Computed values

According to PET-MAD-S 1.6 (machine-learned potential), InAlAsSb in P-4m2 has a formation energy of -0.33 eV per atom.